{"compound": "α-cristobalite SiO2(101) with 4.9 single silanols per nm²", "system": "band of the Si-O stretch of OH bonded to Hf and Si (mixed with the torsion of OH bonded to Si; 2 modes per cell) at the reacting site before the step Hf-O-H* + ZnEt2 → Hf-O-ZnEt* + C2H6 (earlier: HfCl4 binds at O-H and loses Cl as HCl, then H2O replaces the grafted group's Cl with OH, releasing HCl (three times)), 1.6 nm² cell", "method": "r²SCAN+rVV10", "remark": "not checked against measurements", "IR intensity per cell from the dynamic dipole normal to the surface [km/mol]": 32}